Simulation summary

1. GaPt$_3$ (I4/mcm), (101) surface plane, 4.5 Å film: rev-vdW-DF2 (remark: doubtful: it includes the strain energy of another functional's geometry) γ$_{surf}$ 1.8 J/m²
2. Al$_5$Ca$_2$SnSr$_3$ (P-6m2), neutral hydrogen interstitial, 33-atom cell, from the pure elements: HSE06 (remark: doubtful: it includes the strain energy of another functional's geometry) formation energy E$_f$ -0.2 eV
3. CHf$_2$Rh$_6$ (Fm-3m): r²SCAN atomic volume 14 Å³/atom
4. ordered Ga$_{0.5}$Al$_{0.5}$Se$_{0.5}$S$_{0.5}$ (P-3m1), sheet, 2 layers: HISS calculated band-gap energy 2.8 eV
5. Au$_2$MoNi (P4mm), (110) surface plane, 3.9 Å film: HSE06 WF 4.7 eV
6. AuBaGa$_2$, (001) film, about 14 Å thick (on the ordered crystal's own axes), with In for the outermost Ga: HSE06 mean density of states in a window of roughly ±0.2 eV centred on E$_F$ 0.519 states/eV per atom
7. Cr$_2$Mn (P-3m1), (10-10) surface plane, 10.2 Å film: r²SCAN average nearest-neighbour interatomic distance 2.299 Å, vertical distance between the film's topmost and bottommost nuclei 8.778 Å, smallest interatomic separation 2.193 Å
8. Sr2CaMoO6 (P21/c), Ag substituting for Ca, 1 in 4: HSE06 calculated energy gap between occupied and unoccupied states 1.263 eV, total spin moment m$_s$ of the cell 1 μB, max. atomic spin moment m$_s$ 0.500 μB